Computed values

formula & symmetry & case & theory & computed VBM–CBM gap [eV] & measured \\
\hline
Li2RaGeTeSe3 & Cm & - & PBE0-1/3 & 3.25 & - \\
ZrAlMoN3 & I4mm & (110) surface, 8.6 Å film & DFT (PBEsol) & 0.00 & - \\
In3Al2P3Sb2 & R3m & (11-20) surface, 8.4 Å film & AM05 & 1.10 & - \\
rhombohedral In₄P₃As(11-20) & R3m & 4.2 Å film & HSE12 & 2.62 & - \\
MnAu₈Cu₂ & - & slab model of the (110) surface, about 8 Å thick (on the ordered crystal's own axes), with Pd for the outermost Au & hybrid DFT (HSE06) & 0.00 & - \\
tetragonal BaPt₂As₂ & I4/mmm & - & r2SCAN+SOC & 0.00 & - \\
scandium aluminate perovskite(100) & - & 10.4 Å film & HISS & 5.69 & - \\
orthorhombic MgCu₂SiS₄ & Pmn2₁ & - & hybrid DFT (HSE06) & 3.12 & band gap 3.2 eV (orthorhombic) \\
RbAgS3 & C2/c & (001) surface, 3.5 Å film & HISS & 3.55 & - \\
trigonal Cd₂ZnS₂Te(11-20) & P3m1 & 6.2 Å film & HSE03+SOC & 2.14 & - \\
Fe₃Ir & - & slab model of the (100) surface, about 8 Å thick ({0001} on the underlying hexagonal axes) & hybrid DFT (HSE06) & 0.00 & - \\
tetragonal V₂Ni₁₀AsP & I4/mmm & - & HSE12 & 0.00 & - \\
FrZnBi & P-6m2 & (11-20) surface, 9.4 Å film & DFT (r2SCAN) & 0.95 & - \\
rhombohedral Mg₄AuZn₃(10-10) & R-3m & 5.3 Å film & BEEF-vdW & 0.00 & - \\
MgIr4 & I4/m & - & HSEsol & 0.00 & - \\
cubic Mg₄SeO₃ & Pm-3m & - & DFT (r2SCAN) & 4.06 & - \\
Hf5Bi4 & I4/m & (001) surface, 5.7 Å film & r2SCAN+D3(BJ) & 0.00 & - \\
MnGeSe4 & P2/m & sheet, 1 layer & r2SCAN+rVV10 & 0.00 & - \\
tetragonal MnAlSi(110) & I4mm & 6.4 Å film & rVV10 & 0.00 & - \\
platinum (Pt) & - & slab model of the (10-10) surface, about 10 Å thick, with Ir for the outermost Pt & WC & 0.00 & - \\
GaMoO4F & P4/nmm & - & DFT (PBEsol) & 2.97 & - \\
FeCoAl₂ & - & slab model of the (110) surface, about 8 Å thick, with Pt for the outermost Co & DFT (PBEsol) & 0.00 & - \\
Sr2Si3 & Cmcm & - & DFT (r2SCAN) & 0.00 & - \\
monoclinic CuAg₃Cd₂Si₂Te₈ & C2 & - & HSEsol & 1.03 & - \\
rhombohedral Co₂AgSn₄(10-11) & R-3m & 7.1 Å film & hybrid DFT (HSE06) & 0.00 & - \\
tetragonal TiIr₄Al₅(110) & P4/mmm & 4.2 Å film & hybrid DFT (HSE06) & 0.00 & - \\
monoclinic Pt₂Se₃Te & P2₁/m & isolated sheet, 3 layers & HSE06+D3(BJ) & 0.00 & - \\
monoclinic RhCo₃Ni₂Al₆ & C2/m & - & DFT (PBEsol) & 0.00 & - \\
dicopper tin trisulfide (Cu₂SnS₃) & - & slab model of the (010) surface, about 11 Å thick (on the ordered crystal's own axes), with Se for the outermost S & DFT (PBEsol) & 0.00 & - \\
trigonal Ba₃Sr₂In₄ & P-3m1 & - & DFT (r2SCAN) & 0.00 & - \\
monoclinic Na₂CdSiSeS₃ & Cm & - & hybrid DFT (HSE06) & 3.24 & - \\
Hg3Zn2Te5 & I-4m2 & (100) surface, 8.9 Å film & hybrid DFT (HSE06) & 1.56 & - \\